Calculated properties

* triclinic TeS (No. 1), -2% (001) biaxial strain: r2SCAN meta-GGA (remark: doubtful: it relaxed to a cell whose proportions differ from the given one's by over 8%) static dielectric constant 13.3